KVOBr3Cl in P1 / r²SCAN+rVV10 (remark: doubtful: two programs disagree under rVV10) / a-axis lattice constant: 4.065 Å / c-axis lattice parameter: 7.276 Å
Sc3Hf2ZrNi6 in C2/m / PET-OMat-S (machine-learned potential) (remark: doubtful: the cell and its end members may not have kept one structure) / mixing enthalpy with respect to P4/mmm ScZrNi2 and P4/mmm ScHfNi2: -0.617 meV atom⁻¹
Rb3YBr6 in R-3 / r²SCAN / static dielectric constant: 5.7
In5AlAs2Sb4 in P3m1, +2% biaxial strain in the (0001) plane, other dimensions held / PBEsol (remark: without LO-TO splitting) / highest phonon wavenumber at q = 0 (without LO–TO splitting): 326 1/cm